| crystal | symmetry | functional | remark | result |
|---|---|---|---|---|
| titanium tetrafluoride | P2_1/c | r²SCAN+rVV10 | - | maximum phonon frequency 829 cm^-1; highest zone-center longitudinal optical phonon frequency 829 cm^-1; average phonon wavenumber 324 cm^-1; Debye temperature from the mean lattice vibrational frequency 622 K; maximum phonon gap 78 cm^-1; zero-point energy (ZPE) 60.3 meV per atom |
| vanadium dioxide | Pbca | r²SCAN+U | may be too low, without LO-TO splitting | maximum phonon frequency 856 cm^-1 |
| CsVP2S7 | C2 | r²SCAN | - | maximum phonon frequency 625 cm^-1; highest zone-center longitudinal optical phonon frequency 618 cm^-1; average phonon wavenumber 249 cm^-1; Debye temperature from the mean lattice vibrational frequency 478 K; maximum phonon gap 62 cm^-1; zero-point energy (ZPE) 46.4 meV per atom |
| strontium selenogallate | Cccm | r²SCAN+rVV10 | - | maximum phonon frequency 294 cm^-1; average phonon wavenumber 148 cm^-1; Debye temperature from the mean lattice vibrational frequency 283 K; maximum phonon gap 11 cm^-1; zero-point energy (ZPE) 27.5 meV per atom; mass-specific isochoric heat capacity at 298 K 0.305 J g⁻¹ K⁻¹ |
| NaCaLaH6 | P3 | r²SCAN | - | maximum phonon frequency 1179 cm^-1; highest zone-center longitudinal optical phonon frequency 1167 cm^-1; average phonon wavenumber 609 cm^-1; Debye temperature from the mean lattice vibrational frequency 1169 K; maximum phonon gap 313 cm^-1; zero-point energy (ZPE) 113.3 meV per atom |
| FeAsP | Pmn21 | r²SCAN | - | maximum phonon frequency 486 cm^-1; highest zone-center longitudinal optical phonon frequency 486 cm^-1; average phonon wavenumber 281 cm^-1; Debye temperature from the mean lattice vibrational frequency 540 K; maximum phonon gap 0 cm^-1; zero-point energy (ZPE) 52.3 meV per atom |
| InNbO3 | R-3 | r²SCAN+rVV10 | - | maximum phonon frequency 768 cm^-1; highest zone-center longitudinal optical phonon frequency 768 cm^-1; average phonon wavenumber 314 cm^-1; Debye temperature from the mean lattice vibrational frequency 602 K; maximum phonon gap 13 cm^-1; zero-point energy (ZPE) 58.3 meV per atom |
| Ba2Sr2As2O | I4/mmm | r²SCAN+rVV10 | - | maximum phonon frequency 422 cm^-1; highest zone-center longitudinal optical phonon frequency 362 cm^-1; average phonon wavenumber 133 cm^-1; Debye temperature from the mean lattice vibrational frequency 255 K; maximum phonon gap 70 cm^-1; zero-point energy (ZPE) 24.7 meV per atom |
| tin(IV) iodate | P-1 | r²SCAN+rVV10 | - | maximum phonon frequency 882 cm^-1; highest zone-center longitudinal optical phonon frequency 881 cm^-1; average phonon wavenumber 349 cm^-1; Debye temperature from the mean lattice vibrational frequency 670 K; maximum phonon gap 93 cm^-1; zero-point energy (ZPE) 64.9 meV per atom |
| Sr2FeO3Br | P4/nmm | r²SCAN+U+rVV10 | - | maximum phonon frequency 691 cm^-1; highest zone-center longitudinal optical phonon frequency 686 cm^-1; average phonon wavenumber 253 cm^-1; Debye temperature from the mean lattice vibrational frequency 486 K; maximum phonon gap 36 cm^-1; zero-point energy (ZPE) 47.1 meV per atom |
| BaC2S2O6F6 | C2/c | r²SCAN+rVV10 | - | maximum phonon frequency 1337 cm^-1; highest zone-center longitudinal optical phonon frequency 1337 cm^-1; average phonon wavenumber 507 cm^-1; Debye temperature from the mean lattice vibrational frequency 972 K; maximum phonon gap 244 cm^-1; zero-point energy (ZPE) 94.2 meV per atom |
| LuBiCl6 | C2 | r²SCAN+rVV10 | - | maximum phonon frequency 270 cm^-1; highest zone-center longitudinal optical phonon frequency 267 cm^-1; average phonon wavenumber 145 cm^-1; Debye temperature from the mean lattice vibrational frequency 277 K; maximum phonon gap 38 cm^-1; zero-point energy (ZPE) 26.9 meV per atom |